First-principles data

Mn5Fe in Cmmm by PBEsol (remark: doubtful; without LO-TO splitting) → highest-frequency Γ mode without LO–TO splitting 302 cm⁻¹
SnPt2Se6 in P-31m by rev-vdW-DF2 (remark: without LO-TO splitting) → highest-frequency Γ mode without LO–TO splitting 225 cm⁻¹
PtPdTeSe3 in Pc by PBEsol (remark: without LO-TO splitting) → highest-frequency Γ mode without LO–TO splitting 245 cm⁻¹
Ru4IrNiAl4 in P4mm by SevenNet-0 (machine-learned potential) (remark: without LO-TO splitting) → highest-frequency Γ mode without LO–TO splitting 356 cm⁻¹
Cr8Ru in I4/mmm by r2SCAN (remark: without LO-TO splitting) → highest-frequency Γ mode without LO–TO splitting 371 cm⁻¹
Cs3K2AgSb2 in R-3m by SevenNet-l3i5 (machine-learned potential) (remark: without LO-TO splitting) → highest-frequency Γ mode without LO–TO splitting 161 cm⁻¹
Pt8PdAl2 in C2/m by PET-OMat-S (machine-learned potential) (remark: without LO-TO splitting) → highest-frequency Γ mode without LO–TO splitting 303 cm⁻¹
La3RuTe in C2/m by PET-OMat-S (machine-learned potential) (remark: without LO-TO splitting) → highest-frequency Γ mode without LO–TO splitting 142 cm⁻¹
AuAgCu2 in Pmmm by PBEsol (remark: without LO-TO splitting) → highest-frequency Γ mode without LO–TO splitting 208 cm⁻¹
La2NiCuGe2 in P-6m2 by SevenNet-l3i5 (machine-learned potential) (remark: without LO-TO splitting) → highest-frequency Γ mode without LO–TO splitting 188 cm⁻¹
Ti4RuFe3 in P4/mmm by SevenNet-0 (machine-learned potential) (remark: without LO-TO splitting) → highest-frequency Γ mode without LO–TO splitting 298 cm⁻¹
Au6Cu5 in Immm by EAM (force field) (remark: without LO-TO splitting) → highest-frequency Γ mode without LO–TO splitting 209 cm⁻¹
WMo10 in C2/m by MACE-MPA-0 (machine-learned potential) (remark: without LO-TO splitting) → highest-frequency Γ mode without LO–TO splitting 248 cm⁻¹
Ru3Ir3Co in R3m by PET-OMat-S (machine-learned potential) (remark: without LO-TO splitting) → highest-frequency Γ mode without LO–TO splitting 250 cm⁻¹
ordered Mg0.4Cd0.6Se0.4Te0.6 in Cm by PBEsol (remark: without LO-TO splitting) → highest-frequency Γ mode without LO–TO splitting 272 cm⁻¹
Ag3AsSe4 in Pmn21 by PET-OMat-S (machine-learned potential) (remark: without LO-TO splitting) → highest-frequency Γ mode without LO–TO splitting 240 cm⁻¹
Au3In3BiSb2 in P3m1 by PET-MAD-S 1.6 (machine-learned potential) (remark: without LO-TO splitting) → highest-frequency Γ mode without LO–TO splitting 124 cm⁻¹
NaIBr2 in P63/mmc by PBEsol (remark: without LO-TO splitting) → highest-frequency Γ mode without LO–TO splitting 211 cm⁻¹
Mg2Zr2Zn in I4/mmm by PET-OMat-S (machine-learned potential) (remark: without LO-TO splitting) → highest-frequency Γ mode without LO–TO splitting 239 cm⁻¹
Sr2CaAu in Pnma by PET-OMAD-S (machine-learned potential) (remark: without LO-TO splitting) → highest-frequency Γ mode without LO–TO splitting 175 cm⁻¹
Bi2In3SbTe9 in Cm by rVV10 (remark: without LO-TO splitting) → highest-frequency Γ mode without LO–TO splitting 146 cm⁻¹
ordered In0.2Al0.8P0.6Sb0.4 in R3m by PBEsol (remark: without LO-TO splitting) → highest-frequency Γ mode without LO–TO splitting 443 cm⁻¹
Ti4NbRu5 in P4/mmm by PBEsol (remark: without LO-TO splitting) → highest-frequency Γ mode without LO–TO splitting 363 cm⁻¹
InGeBr3 in R-3 by MACE-MPA-0 (machine-learned potential) (remark: doubtful: it relaxed to a cell whose proportions differ from the given one's by over 8%; without LO-TO splitting) → highest-frequency Γ mode without LO–TO splitting 205 cm⁻¹
Sr3RhIn3Sn2 in P-62m by PBEsol (remark: without LO-TO splitting) → highest-frequency Γ mode without LO–TO splitting 152 cm⁻¹
BaAg2Al in P63/mmc by MACE-MPA-0 (machine-learned potential) (remark: without LO-TO splitting) → highest-frequency Γ mode without LO–TO splitting 218 cm⁻¹
WPd4Au in Pmmm by EAM (force field) (remark: without LO-TO splitting) → highest-frequency Γ mode without LO–TO splitting 186 cm⁻¹
Fe4Pt2Pd2Ni in C2/m by EAM (force field) (remark: doubtful: it relaxed to a cell whose proportions differ from the given one's by over 8%; without LO-TO splitting) → highest-frequency Γ mode without LO–TO splitting 246 cm⁻¹
TaV2Fe3 in P4/mmm by PBEsol (remark: without LO-TO splitting) → highest-frequency Γ mode without LO–TO splitting 332 cm⁻¹
ordered Mg0.5Zn0.5La in Fm-3m by PBEsol (remark: without LO-TO splitting) → highest-frequency Γ mode without LO–TO splitting 209 cm⁻¹
IrNiO4 in I41md by PBEsol (remark: without LO-TO splitting) → highest-frequency Γ mode without LO–TO splitting 792 cm⁻¹
MgScZr in I4mm by PBEsol (remark: without LO-TO splitting) → highest-frequency Γ mode without LO–TO splitting 237 cm⁻¹